Simulation summary

V6Cr2Al (space group C2/m)
functional: DFT (r2SCAN)
magnitude of CQ(Al): 1.69 MHz
highest ν_NQR(Al): 0.505 MHz

BaLa2Te3 (space group P-3m1)
functional: r2SCAN+rVV10
magnitude of CQ(La): 1.90 MHz
highest ν_NQR(La): 0.407 MHz

Na2HfTeO6 (space group R-3)
functional: DFT (r2SCAN)
magnitude of CQ(Hf): 184 MHz
highest ν_NQR(Hf): 39.5 MHz
zz component of the Te electric-field-gradient tensor in its principal axis system: -0.053 ×10²¹ V/m²
electric field gradient asymmetry η at the tellurium nucleus: 0.00
zz component of the O electric-field-gradient tensor in its principal axis system: 11.2 ×10²¹ V/m²
electric field gradient asymmetry η at the oxygen nucleus: 0.03

Rb2Pu2HfSe6 (space group C2/m)
functional: r2SCAN+rVV10
magnitude of CQ(Hf): 169 MHz
highest ν_NQR(Hf): 35.8 MHz

SrPdBi (space group Pnma)
functional: r2SCAN+rVV10
magnitude of CQ(Pd): 54.0 MHz
highest ν_NQR(Pd): 15.8 MHz
zz component of the Bi electric-field-gradient tensor in its principal axis system: 25.3 ×10²¹ V/m²
electric field gradient asymmetry η at the bismuth nucleus: 0.27
magnitude of CQ(Bi): 258 MHz
highest ν_NQR(Bi): 42.8 MHz

ZrCrB4 (space group Cmmm)
functional: DFT (r2SCAN)
magnitude of CQ(Cr): 6.61 MHz
highest ν_NQR(Cr): 3.52 MHz

La2Ni3Ga6 (space group P-62m)
functional: DFT (r2SCAN)
magnitude of CQ(Ni): 5.79 MHz
highest ν_NQR(Ni): 2.90 MHz

YScO2S (space group P4mm)
functional: DFT (r2SCAN)
magnitude of CQ(S): 1.08 MHz
highest ν_NQR(S): 0.539 MHz